Computed values

4H-SiC in P63mc, O on C's site next to a vacancy of Si, 4H polytype, charge 0, spin 1, on the hexagonal site of C and the quasi-cubic site of Si, about Cs symmetry, nucleus: Si with 4 C at 1.82 to 1.90 Å, 1.82 Å from the atom with the most spin, mean of 2 alike, the higher in isotropic coupling's size of 2 such; r2SCAN on HSE06 geometries; net spin on the atom (in its Voronoi cell) 0.000 electrons
interstitial H in amorphous In-Zn oxide (In:Zn = 1:2), mean over O sites bonded to 4 Zn; DFT-r2SCAN (remark: a learned potential made the glass; not checked against measurements); energy relative to the average O site (charge +1) -0.02 eV
wurtzite AlN with 12.5% Sr and 12.5% Ge on the cation sublattice, zero stress, one Al₃₆Sr₆Ge₆N₄₈ special quasirandom structure (SQS), single-domain; r2SCAN+rVV10 (remark: not checked against measurements); piezoelectric constant e33 1.14 C/m²; piezoelectric constant e31 -0.43 C/m²; piezoelectric constant e15 -0.38 C/m²; piezoelectric constant e31,f of a clamped film -0.79 C/m²
dried a-SiO₂ with strained, exposed Si sites and 1.4 free OH/nm², reaction O-H* + PH3 → O-PH2* + H2, at a gas pressure of 10 Pa, in a 1.45 nm² simulation cell; transition-state theory on r2SCAN+rVV10 (remark: this method missed its lab check on sticking probabilities; one patch of a glass that a learned potential made; other bonds change too; the slab has a lower form; with estimated vibrations); log10 of the net rate per site in s⁻¹, ignoring competing reactions (150 °C) -31.0; log10 of the net rate per site in s⁻¹, ignoring competing reactions (250 °C) -25.1; log10 of the net rate per site in s⁻¹, ignoring competing reactions (350 °C) -21.0; log10 of the net rate per site in s⁻¹, ignoring competing reactions (450 °C) -18.1